With DFT-PBEsol, we obtain for GeSiS4 (I-4) an orientationally averaged refractive index in the long-wavelength limit of 2.430 and an extraordinary minus ordinary refractive index of 0.049. Calculations on Ba₃S₂Te (P3̄m1) with DFT-PBEsol yield an orientationally averaged refractive index in the long-wavelength limit of 2.360. With DFT-PBEsol, we obtain for Ca₂BaSb₂ (P3̄m1) an orientationally averaged refractive index in the long-wavelength limit of 2.865. Calculations on LuSi₂TaO₈ (I4̄) with DFT-PBEsol yield an orientationally averaged refractive index in the long-wavelength limit of 2.144 and an extraordinary minus ordinary refractive index of -0.039. Calculations on Al3PAs2 (P63mc) with DFT-PBEsol yield an orientationally averaged refractive index in the long-wavelength limit of 3.026. With DFT-PBEsol, we obtain for WAl₂Ba₃O₉ (P3̄m1) an orientationally averaged refractive index in the long-wavelength limit of 2.193 and an extraordinary minus ordinary refractive index of 0.000. With DFT-PBEsol, we obtain for BiRbOTe (R3m) (remark: doubtful) an orientationally averaged refractive index in the long-wavelength limit of 3.203. Calculations on Mg₂BaS₃ (Immm) with DFT-PBEsol yield an orientationally averaged refractive index in the long-wavelength limit of 2.287. Calculations on KBSiS₄ (I4̄) with DFT-PBEsol yield an orientationally averaged refractive index in the long-wavelength limit of 2.231 and an extraordinary minus ordinary refractive index of -0.059. With DFT-PBEsol, we obtain for Li₂NaCsSe₂ (P4mm) an orientationally averaged refractive index in the long-wavelength limit of 2.082. Calculations on AgScBa₂O₄ (P4/mmm) with DFT-PBEsol yield an orientationally averaged refractive index in the long-wavelength limit of 2.217 and an extraordinary minus ordinary refractive index of 0.091. With DFT-PBEsol, we obtain for Li4SrAs2 (R-3m) an orientationally averaged refractive index in the long-wavelength limit of 2.931.